First-principles data

r2SCAN meta-GGA run on RuSc2BiO8 (space group #65) finished: rms displacement along one axis at 0 K (Bi) = 0.028 Å, rms displacement along one axis at 0 K (Sc) = 0.041 Å, rms displacement along one axis at 0 K (Ru) = 0.029 Å, rms displacement along one axis at 0 K (O) = 0.056 Å
r2SCAN meta-GGA run on KVOF4 (space group P21/c) finished: rms displacement along one axis at 0 K (K) = 0.068 Å, rms displacement along one axis at 0 K (V) = 0.047 Å, rms displacement along one axis at 0 K (O) = 0.076 Å, rms displacement along one axis at 0 K (F) = 0.072 Å
r2SCAN+U run on Ni2Li3SbO6 (space group #12) finished: rms displacement along one axis at 0 K (Li) = 0.094 Å, rms displacement along one axis at 0 K (Ni) = 0.038 Å, rms displacement along one axis at 0 K (Sb) = 0.029 Å, rms displacement along one axis at 0 K (O) = 0.053 Å
r2SCAN+U run on MoCrF6 (space group #148) finished: rms displacement along one axis at 0 K (Cr) = 0.038 Å, rms displacement along one axis at 0 K (Mo) = 0.034 Å, rms displacement along one axis at 0 K (F) = 0.062 Å
r2SCAN meta-GGA run on TaCr2 (space group Fd-3m) finished: rms displacement along one axis at 0 K (Ta) = 0.028 Å, rms displacement along one axis at 0 K (Cr) = 0.038 Å
r2SCAN+U run on TiCrBiO6 (space group #102) finished: rms displacement along one axis at 0 K (Bi) = 0.027 Å, rms displacement along one axis at 0 K (Cr) = 0.036 Å, rms displacement along one axis at 0 K (Ti) = 0.040 Å, rms displacement along one axis at 0 K (O) = 0.054 Å
r2SCAN meta-GGA run on Gd2Mo3O12 (space group C2/c) finished: rms displacement along one axis at 0 K (Gd) = 0.032 Å, rms displacement along one axis at 0 K (Mo) = 0.036 Å, rms displacement along one axis at 0 K (O) = 0.061 Å
r2SCAN meta-GGA run on Ba2Cu7As6O24 (space group #2) finished: rms displacement along one axis at 0 K (Ba) = 0.038 Å, rms displacement along one axis at 0 K (Cu) = 0.044 Å, rms displacement along one axis at 0 K (As) = 0.036 Å, rms displacement along one axis at 0 K (O) = 0.059 Å
r2SCAN meta-GGA run on Ag3F8 (space group P21/c) finished: rms displacement along one axis at 0 K (Ag) = 0.041 Å, rms displacement along one axis at 0 K (F) = 0.069 Å
r2SCAN meta-GGA run on La6TeO12 (space group #148) finished: rms displacement along one axis at 0 K (La) = 0.032 Å, rms displacement along one axis at 0 K (Te) = 0.029 Å, rms displacement along one axis at 0 K (O) = 0.059 Å
r2SCAN meta-GGA run on juangodoyite Na2CuC2O6 finished: rms displacement along one axis at 0 K (Na) = 0.069 Å, rms displacement along one axis at 0 K (Cu) = 0.044 Å, rms displacement along one axis at 0 K (C) = 0.054 Å, rms displacement along one axis at 0 K (O) = 0.064 Å
r2SCAN+U run on IrNiF6 (space group #148) finished: rms displacement along one axis at 0 K (Ni) = 0.041 Å, rms displacement along one axis at 0 K (Ir) = 0.029 Å, rms displacement along one axis at 0 K (F) = 0.061 Å